Q: What does r²SCAN+rVV10 give for Au5In intermetallic (P2/m) (remark: doubtful: it includes the strain energy of another functional's geometry)?
A: The energy per atom referenced to the R32 structure is 3.31 meV per atom.